Be6Hg2MgZn3Te12 in Cm was studied in PBEsol, where its hole conductivity effective mass (directional harmonic mean) equals 0.434 m_e and its Be3HgZn2Te6–Be3HgMg2Te6 mixing energy (P3m1 endmembers as reference) equals 2.626 meV atom⁻¹.